Simulation summary

| Crystal | Symmetry | Theory | Lattice constant a [Å] | Lattice constant c [Å] | lab value |
|---|---|---|---|---|---|
| YbMn$_{2}$Ge$_{2}$ | I4/mmm, tetragonal | PBEsol | 3.875 | 10.72 | a = 4.067, c = 10.871 Å (CeAl2Ga2 type) |